Computed values

Formula & Space group & System & Functional & Remark & Result \\
\hline
ferroelectric orthorhombic hafnium oxide & - & vacancy on the hafnium sublattice (VHf), net magnetization 0 μB (q = 0), 1 μB (q = -1) & HISS & the same atoms are lower as another defect & configuration coordinate displacement ΔQ for the 0/-1 transition 6.33 amu^½ Å; largest atomic displacement between the 0 and -1 charge states 1.05 Å \\
4H-silicon carbide & - & substitutional chromium impurity at the silicon site (CrSi), 4H polytype, charge -2, spin 2, on the quasi-cubic site of Si, about C3v symmetry, nucleus: Si with 4 C at 1.81 to 1.90 Å, 3.08 Å from the atom with the most spin, mean of 6 alike & r2SCAN on HSE06 geometries & - & Voronoi spin population of the atom 0.039 electrons \\
In-Ga-Zn oxide (amorphous, 4:2:3 metal atomic ratio) & - & O atom (bonded to 2 In and 1 Zn; 2.93 Å from the defect) at an O vacancy holding one H (charge -1; as H on metal; the missing O was bonded to 1 In, 1 Ga and 2 Zn; nearest metals Ga at 1.7 Å, Zn at 2.1 Å, In at 2.5 Å, Zn at 2.9 Å and Zn at 3.5 Å) & LAK on r2SCAN geometries & such values missed their lab check; a learned potential made the glass; it may ionize in a larger cell; metals trap two of the electrons, and in HSE06 such forms are almost never as stable as charge +1 & ¹⁷O QCC (C_Q) 3.70 MHz \\
amorphous SiO2 with 2.1 OSiMe3 and 2.1 OH per nm² & - & O atom (in O4Ru; bonded to Ru, and to C of the surface) of reacted RuO4 (turned into CH3O4Ru (with CH3 from the slab, on Si)), coverage 0.69 per nm² & HSE06 ΔSCF on r2SCAN+rVV10 geometries & its lab check passed, but had no case like this; one small patch, and a learned potential made the glass; the surface is metastable, as it has a lower form; other products may be lower & O 1s BE (vs. E_vac of the adsorbate-free surface, one-point calibration to experiment) 536.98 eV; ΔEB(O 1s) relative to the substrate line -0.56 eV \\
gas-phase reaction Al(CH3CH(CH3)O)(CH3)2 + Si(NH2)(OSiH3)3 → Al(NHSi(OSiH3)3)(CH3)2 + CH3CH(CH3)OH & - & second reactant: a molecular model of an amino group on oxide; surface modeled: silicon oxynitride & ωB97X-D3(BJ) & the new group bends back onto the metal, which a surface may not allow & Al-N bond length in the first product (bond formed by the reaction) 1.81 Å; BO_Mayer(Al–N) of the new bond in product 1 1.01; Hirshfeld charge of Al in the first product 0.53 e \\
suspended 6-cation-layer-thick TiO2 membrane cut parallel to the (112) plane of anatase (I41/amd) & - & with 1 × (3 O → 2 N) substitution on each surface per 29 Å² cell & r2SCAN on r2SCAN+rVV10 geometries & not checked against measurements & surface energy σ (mean of both faces, relative to the crystal and free NH3 and H2O at 0 K) 3.79 J m-2; reaction energy per 3 O replaced by 2 N in the bare film, consuming NH3 and releasing H2O (negative if favorable) 5.096 eV; vacuum-level difference ΔE_vac between the two sides (absolute value) 0.00 eV \\
beta-silicon nitride & - & substitutional chromium impurity at the silicon site (CrSi), charge -1, spin 3/2, about Cs symmetry, nucleus: Si with 4 N at 1.66 to 1.74 Å, 2.97 Å from the atom with the most spin, mean of 2 alike & r2SCAN on HSE06 geometries & the isotropic part lacks core polarization & isotropic part of the ²⁹Si hyperfine tensor -7.52 MHz; axial spin-dipolar term b of the ²⁹Si A-tensor (A∥ = a_iso + 2b) 0.51 MHz \\
N adatom on Cl-terminated Si(111), each top Si atom bearing one Cl & - & adsorbate surface density 0.87 × 10¹⁸ m⁻² & RPBE-D3//r2SCAN+rVV10 & not checked against measurements; a bond of the surface opens & E_slab+ads − E_slab − E_ads,free -3.83 eV; ΔE_ads relative to ½ N2(g) 1.23 eV \\
titanium carbide (TiC) & Fm-3m & Zn_i migration & PBEsol on r2SCAN geometries & not checked against measurements & migration energy for three-dimensional diffusion 2.98 eV; highest saddle-point energy along the Zn diffusion path relative to bulk Zn 8.62 eV; true interstitial energy above the ground-state configuration on a host lattice site 1.25 eV; diffusion barrier between interstitial sites, excluding paths that rest on a host atom's site 1.73 eV \\
Al(CH3)2Cp adsorbed on Al/Ir-terminated IrAl(110) & - & - & detailed balance with unit sticking on optB88-vdW//rev-vdW-DF2 & the same calculation in rev-vdW-DF2 missed its lab check on binding energies & log10 of the desorption rate constant in s⁻¹ at 200 °C -7.8; log10 of the desorption rate constant in s⁻¹ at 300 °C -2.7; log10 of the desorption rate constant in s⁻¹ at 400 °C 0.7 \\
wurtzite Al0.75Sc0.25N alloyed with Ca and Hf at 8.33% and 8.33% of the cation sites, respectively & - & unstressed, disorder represented by a single Al28Sc12Hf4Ca4N48 quasirandom cell & DFT-HSE06 & not checked against measurements & a-axis lattice parameter 3.335 Å; lattice parameter c 5.022 Å \\
beta-Ga2O3 & C2/m & Cd on Ga's site, charge -1, on the Ga site with 6 O at 1.94 to 2.07 Å, atom: O with 2 Ga at 1.80 Å and 1 Cd at 2.14 Å, 2.1 Å from the defect & HSE06 ΔSCF on r2SCAN geometries & such values missed their lab check & O 1s BE shift referenced to the same crystallographic site in the pristine host -0.96 eV; O 1s BE shift referenced to the mean over O sites in the pristine host -0.83 eV \\